Simulation summary

compound  symmetry  case  experiment  method  remark  ΔE_f [eV per atom]
V3Ta4  R-3  -  -  PET-OMAD-S (machine-learned potential)  -  0.0
CoSc2O  R-3m  -  -  r2SCAN meta-GGA  -  -1.5
Hf3Pt  Pm-3n  -  -  r2SCAN meta-GGA  -  -0.6
OsIn3  P42/mnm  -  -  DFT (PBEsol)  -  0.0
Li3Y3AgCuZn  P-6  -  -  optB88-vdW  doubtful: it includes the strain energy of another functional's geometry  -0.2
VBAsO  P4/nmm  -  -  SCAN+rVV10  -  -0.6
Ta4AuC2As  P-6m2  -  -  r2SCAN meta-GGA  -  -0.6
MnCoPt2Ni2  P2/m  -  -  PET-OMat-S (machine-learned potential)  -  -0.1
Ga2TeSe4  C2/m  -  -  optB88-vdW  doubtful: it includes the strain energy of another functional's geometry  -0.4
Ti5BSn3  P63/mcm  -  -  r2SCAN meta-GGA  -  -0.5
RbAu2PSe4  I222  -  -  DFT (PBEsol)  -  -0.3
Ti4CoPd  P4/mmm  -  -  SOGGA  -  -0.4
Hf2Ni3Cu3  R32  -  -  r2SCAN meta-GGA  -  -0.3
PdPbI6  R-3m  -  -  BEEF-vdW  -  -0.5
SrNb2O5  Cmmm  -  -  DFT (PBEsol)  -  -2.8
GaAl4N5  I4/m  -  -  DFT-LDA  doubtful: it includes the strain energy of another functional's geometry  -1.3
Al8P3Sb5  P3m1  -  -  DFT (PBEsol)  -  -0.2
HoInSe2  R-3m  -  -  r2SCAN meta-GGA  -  -1.6
Y4InGaN2  P-6m2  -  -  r2SCAN meta-GGA  -  -1.2
Te3As4  R-3m  -  -  rev-vdW-DF2  -  0.0
ScGaAl2O6  P-3m1  -  -  r2SCAN meta-GGA  -  -3.1
Heusler Ni2VAl  -  -  -  DFT (PBEsol)  -  -0.4
CrAu6In  P4/mmm  spins ferromagnetic  -  r²SCAN-L  doubtful: it includes the strain energy of another functional's geometry  0.0
dimolybdenum carbide  I4/mcm  -  Mo2C (phase not stated): formation enthalpy -45.56 kJ/mol (298 K)  HSE06 hybrid DFT  -  0.2